Simulation summary

Within hybrid DFT (HSE06), NiPtLa₂B₂N₂ in P4̄m2 is found to have a calculated band gap of 0.0 eV.

Within SevenNet-0 (machine-learned potential), ZnTa₄C₂S in P6̄m2 is found to have a volume of 14 Å³/atom.

Within Stillinger-Weber (force field), Hg2Cd2Se3Te in Pm is found to have a volume of 29 Å³/atom.

ZrSn2S3Se3 in R3 was studied in HSE06+D3(BJ), where its calculated smallest direct gap equals 1.514 eV and its hole mass (harmonic mean over directions) equals 0.610 m_e.

Within DD-RSH-CAM, KCsTe in F4̄3m is found to have a calculated smallest direct gap of 3.852 eV.

zinc-blende MgSe in F-43m (+1% biaxial strain in the (110) plane) was studied in PET-OMAD-S (machine-learned potential), where its volume equals 26 Å³/atom.

NiPtMoTi in Pmmm was studied in PET-OMat-S (machine-learned potential) (remark: without LO-TO splitting), where its top optical phonon equals 278 cm-1.

BaO₄ in C2/c was studied in DFT (r2SCAN), where its energy of formation equals -1.1 eV/atom.